We ran RPBE on a (410)-oriented CuMgAs surface (space group Pnma, no. 62) (remark: on (410), next to As and Cu) and found that its dissociative chemisorption energy of H2 with fragments on neighbouring sites at the RPBE level is 0.64 eV.